Calculations on Sr on Ga's site in wurtzite GaN (P63mc) (charge 0, spin 1/2, about Cs symmetry, nucleus: Ga with 4 N at 1.92 to 1.96 Å, 1.96 Å from the atom with the most spin, mean of 2 alike) with HSE06 (remark: the isotropic part lacks core polarization) yield a smallest-magnitude principal value of the ⁶⁹Ga hyperfine tensor of -83.3 MHz, a ⁶⁹Ga principal hyperfine coupling constant (second largest in magnitude) of -84.6 MHz and a largest-magnitude principal value of the ⁶⁹Ga hyperfine tensor of -87.7 MHz.
Calculations on Tc on Ga's site in beta-Ga2O3 (C2/m) (charge +3, spin 1/2, on the Ga site with 4 O at a mean 1.84 Å, about Cs symmetry, nucleus: Ga with 6 O at 1.87 to 2.18 Å, 3.35 Å from the atom with the most spin) with HSE06 (remark: the isotropic part lacks core polarization) yield a smallest-magnitude principal value of the ⁶⁹Ga hyperfine tensor of 7.67 MHz, a ⁶⁹Ga principal hyperfine coupling constant (second largest in magnitude) of 8.06 MHz and a largest-magnitude principal value of the ⁶⁹Ga hyperfine tensor of 11.7 MHz.